DFT results

We ran r2SCAN meta-GGA on Ni₂AuAl (P4/mmm) and found that its hyperbolic window width is 0.00 eV and its average interband contribution to Im(ε) in the 800–2500 nm range is 52.
We ran r2SCAN meta-GGA on Ca₂Ag₂Zn₃ (C2/m) and found that its hyperbolic window width is 0.00 eV and its average interband contribution to Im(ε) in the 800–2500 nm range is 44.
When Ba₄IrI₂Br (P2/m) is calculated with r²SCAN+rVV10, the hyperbolic window width is 0.53 eV and the average interband contribution to Im(ε) in the 800–2500 nm range is 3.5.
We ran r2SCAN meta-GGA on In₂Al (I4/mcm) and found that its hyperbolic window width is 0.00 eV and its average interband contribution to Im(ε) in the 800–2500 nm range is 88.
We ran r2SCAN meta-GGA on CuSn4 (P4/mmm) and found that its hyperbolic window width is 0.00 eV and its average interband contribution to Im(ε) in the 800–2500 nm range is 48.
We ran r2SCAN meta-GGA on SrPdPtAl2 (P4/nmm) and found that its hyperbolic window width is 0.00 eV and its average interband contribution to Im(ε) in the 800–2500 nm range is 41.
We ran r2SCAN meta-GGA on CaMg₃Au₄ (P4/mmm) and found that its hyperbolic window width is 0.00 eV and its average interband contribution to Im(ε) in the 800–2500 nm range is 36.
We ran r²SCAN+rVV10 on Y2SnAs (R-3m) and found that its hyperbolic window width is 0.15 eV and its average interband contribution to Im(ε) in the 800–2500 nm range is 20.
When Ca2PtIn6 (P-3m1) is calculated with r2SCAN meta-GGA, the hyperbolic window width is 0.00 eV and the average interband contribution to Im(ε) in the 800–2500 nm range is 52.
When Pd₈GeTe₂ (C2/m) is calculated with r2SCAN meta-GGA, the hyperbolic window width is 0.00 eV and the average interband contribution to Im(ε) in the 800–2500 nm range is 36.
When TaPd₇ (I4/mmm) is calculated with r2SCAN meta-GGA, the hyperbolic window width is 0.00 eV and the average interband contribution to Im(ε) in the 800–2500 nm range is 49.
We ran r2SCAN meta-GGA on MoCrRuPt (Pmmm) and found that its hyperbolic window width is 0.00 eV and its average interband contribution to Im(ε) in the 800–2500 nm range is 43.
When TaMo₂ (P3̄m1) is calculated with r2SCAN meta-GGA, the hyperbolic window width is 0.00 eV and the average interband contribution to Im(ε) in the 800–2500 nm range is 34.
When Fe₅Ni (Cmmm) is calculated with r2SCAN meta-GGA, the hyperbolic window width is 0.00 eV and the average interband contribution to Im(ε) in the 800–2500 nm range is 27.
We ran r2SCAN meta-GGA on MgIn₆Bi (C2/m) and found that its hyperbolic window width is 0.00 eV and its average interband contribution to Im(ε) in the 800–2500 nm range is 76.
We ran r2SCAN meta-GGA on PdIn₃ (Pnma) and found that its hyperbolic window width is 0.00 eV and its average interband contribution to Im(ε) in the 800–2500 nm range is 61.